DFT results

[HISS] molecular N2 trapped interstitially in an amorphous In/Ga/Zn oxide, In:Ga:Zn = 5:1:3, site adjoining a void, optimized at q = 0 to molecular N2, one N with no M–N bond, the other with a 2.40 Å bond to Zn, εF at the CBM, chemical potential from N2 gas (remark: a learned potential made the glass; not checked against measurements; without dispersion; one site in one model): formation energy of the defect in the 0 charge state = 1.77 eV
[r2SCAN+rVV10//rev-vdW-DF2] CH2C(CH)CCH* on mixed Ru/Si-terminated RuSi(110) (CsCl structure) (remark: the same calculation in rev-vdW-DF2 missed its lab check): E_form using CH4 gas and H2 gas as references = 7.10 eV
[r²SCAN] one F atom replacing one O atom in amorphous In-Ga-Zn oxide (In:Ga:Zn atomic ratio 1:3:6), oxygen position formerly bound to gallium (1.83 Å) and zinc (1.94, 1.94, 2.40 Å), electron chemical potential at the CBM, atomic references ½F2 and ½O2 (remark: a learned potential made the glass; not checked against measurements; one site in one model): formation energy of the defect in the +1 charge state = -0.76 eV
[rev-vdW-DF2] Mo(CO)5 on the (110) surface of molybdenum (remark: this method missed its lab check): E_form using solid Mo and CH4, H2O and H2 gases as references = 4.76 eV